Simulation summary

4H-SiC, Au_Si center, 4H polytype, charge -1, spin 1, on the hexagonal site of Si, about Cs symmetry, nucleus: C with 4 Si at 1.87 to 1.89 Å, 4.78 Å from the atom with the most spin, mean of 2 alike / r²SCAN on HSE06 geometries (remark: the ground state is unsure) / net spin on the atom (in its Voronoi cell): 0.033 electrons
monoclinic HfO₂, Al_Hf-In_Hf associate, charge -1, spin 1/2, about C1 symmetry, nucleus: Hf with 7 O at 2.03 to 2.28 Å, 3.68 Å from the atom with the most spin / PBEsol on HSE06 geometries (remark: this charge is never the stable one) / net spin on the atom (in its Voronoi cell): 0.002 electrons